Simulation summary

Within r2SCAN meta-GGA, K<sub>4</sub>MoO<sub>5</sub> [P-1, #2] is found to have a STH binding energy of 1.02 eV and a depth of the in-gap state of the self-trapped hole of 2.51 eV.

Ga<sub>3</sub>InAs<sub>2</sub>Sb<sub>2</sub> at a strain of −2% was studied in DFT (PBEsol), where its energy above the parent binary compounds equals 53.0 meV/atom.

NbSiSb [P4/nmm, #129] was studied in r2SCAN meta-GGA, where its computed band gap equals 0.00 eV.

Within r2SCAN meta-GGA, PbBeF<sub>6</sub> [P2<sub>1</sub>/c, #14] is found to have a mean atomic volume of 15.1 A^3/atom.

vacancy on a threefold site in 5 nm of HfO<sub>2</sub> with a 3 nm SiO<sub>2</sub> underlayer was studied in VASP (HSE06 single points, Freysoldt), where its binding energy equals 0.000 eV, its memory window equals 4.96 V, its log10 retention time (s) equals 5.73 and its log₁₀(t<sub>erase</sub>/s) equals -0.359.

B-substituted siliceous ferrierite containing 4 Ge and charge-balanced by Ag was studied in r2SCAN-D4, where its CO binding energy (BE) equals 106 kJ mol⁻¹, its CO<sub>2</sub> binding energy (BE) equals 54.3 kJ mol⁻¹, its D<sub>calc</sub> equals 2.43 g/cm^3 and its D<sub>f</sub> equals 3.2 Å.

The (111) surface of RaNi<sub>12</sub>B<sub>6</sub> [Cmcm, #63] (no spin) was studied in r2SCAN meta-GGA, where its surface energy γ equals 1.96 J m-2.

BaTm<sub>2</sub>O<sub>4</sub> [Pnma, #62] was studied in r2SCAN meta-GGA, where its D<sub>calc</sub> equals 8.59 g/cm^3 and its formation energy ΔE<sub>cp</sub> relative to the most competing phases equals -11 meV/atom.

The (010) surface of marcasite-type NiSe2 [Pnnm] was studied in r2SCAN+rVV10, where its surface energy γ equals 0.69 J m-2.

TlLuS<sub>2</sub> [R3m, #160] was studied in HSE06 hybrid DFT, where its computed band gap equals 1.78 eV.

Within DD-r2SCANH with spin-orbit coupling, Ag<sub>2</sub>TeCl<sub>6</sub> [P-31m, #162] is found to have an offset of the lowest direct gap above the band gap computed with DD-r²SCANH of 0.20 eV.

NpGeS [Pmmn, #59] was studied in r2SCAN meta-GGA (remark: the magnetic order is undecided), where its largest atomic magnetic moment equals 3.50 Bohr magnetons, its volume magnetization μ<sub>0M</sub> equals 0.00 T, its magnitude of the spin polarization at the Fermi level equals 0.0 % and its E(lowest non-FM order) − E(FM) equals -2 meV per magnetic atom.